Computed values

We ran ωB97X-D3(BJ) on the gas-phase Ni(CO)3 + HF → NiHF(CO)3 oxidative addition transition state (singlet pathway) and found that its absolute value of the imaginary frequency is 726 1/cm and its Hirshfeld charge of the first reactant fragment is 0.29 e.

When the reaction AsH2C(CH3)3(g) → AsHC(CH3)3* + H* (dissociative adsorption; AsHC(CH3)3 goes to the Ge atom and H to the Sn atom) at the two atoms of one dimer (bare Ge and bare Sn) on clean Ge(001)-(2×1) (in-plane supercell area 2.56 nm²) is calculated with rev-vdW-DF2//r2SCAN+rVV10 (remark: not checked against measurements), the adsorption energy before reaction (negative if bound) is -1.07 eV and the reaction energy ΔE, separated reactants → product is -1.09 eV.

We ran harmonic transition-state theory on r2SCAN+rVV10//rev-vdW-DF2 on the reaction Ru(Me-amd)2(CO)2* → Ru(Me-amd)(CO)2* + Me-amd* on Al-terminated RuAl(100) precovered with 2.5 CH3 per nm² (1.61 nm² cell, Me-amd: N,N'-dimethylacetamidinate) (remark: the same calculation in rev-vdW-DF2 missed its lab check on clean surfaces' barriers; the barrier may be far too high, as the path may not begin at the reactant's lowest pose; DFT didn't follow the whole path; may be too fast, as any rise to the separated fragments isn't counted) and found that its 200 °C forward rate constant, log10(k/s⁻¹) is 4.9, its 300 °C forward rate constant, log10(k/s⁻¹) is 6.6 and its 400 °C forward rate constant, log10(k/s⁻¹) is 7.7.

We ran DFT-LDA on Ba/Hf co-doped CaTiO3 perovskite (6 Ba replacing Ca and 6 Hf replacing Ti per 8 f.u.) (single SQS, zero stress, space group P1, pseudocubic axes with a ≤ b ≤ c) (remark: not checked against measurements) and found that its a-axis lattice constant is 4.040 Å, its unit-cell edge length b is 4.048 Å, its lattice parameter c is 4.072 Å and its cell volume per formula unit is 66.58 Å3.

We ran HSE06 hybrid DFT on Nb on N's site in free-standing monolayer h-BN (remark: the same atoms are lower as another defect; such sites, shapes and spins missed their lab check) and found that its minimum Nb–B distance for defect charge 0 is 2.19 Å, its q_Bader(Nb), charge state 0 is 0.60 e, its total spin moment, charge state -1 is 1 Bohr magnetons, its minimum Nb–B distance for defect charge -1 is 2.18 Å and its q_Bader(Nb), charge state -1 is 0.35 e.

We ran r2SCAN meta-GGA on an O atom (bonded to 1 In, 2 Ga and 1 Zn; 3.74 Å from the defect) at interstitial H (charge +1; as a hydroxyl; nearest metals Ga at 2.5 Å, In at 2.6 Å, In at 2.6 Å, In at 2.8 Å and Zn at 3.2 Å) in amorphous indium gallium zinc oxide with an atomic ratio of In:Ga:Zn = 2:3:1 (remark: not checked against measurements; a learned potential made the glass; includes a lasting rearrangement of the glass; without the cell's charged background, about 0.2 eV higher per unit of positive charge; with the core hole its sign may differ) and found that its O 1s binding energy shift without final-state effects, relative to the O average in the defect-free film is 0.04 eV and its O 1s binding energy shift in the initial-state approximation, relative to the same atom without the defect is 0.07 eV.

When gaseous HfOI (name: iodooxohafnium) is calculated with binary-encounter-Bethe (BEB) theory on G0W0 levels//ωB97X-D3(BJ) (remark: not checked against measurements), the peak value of the total electron ionisation cross-section Q_ion is 12.2 Å² and the electron kinetic energy at the ionisation cross-section peak (E_peak) is 60 eV.

When an O atom (neighbours Ga at 1.83 Å (which has 4 O), Ga at 1.88 Å (4 O), Ga at 1.90 Å (4 O); 3.37 Å from the defect) at an O vacancy holding one H (charge -1; as H on metal; the missing O was bonded to 3 Ga; nearest metals Ga at 1.9 Å, Ga at 2.0 Å, Ga at 2.2 Å, Ga at 3.0 Å and Ga at 3.2 Å) in amorphous Ga2O3 is calculated with r2SCAN ΔSCF (remark: not checked against measurements; a learned potential made the glass; metals trap two of the electrons; without the cell's charged background, about 0.2 eV higher per unit of positive charge), the oxygen 1s core-level binding energy minus its mean value in the film without defects is 0.37 eV.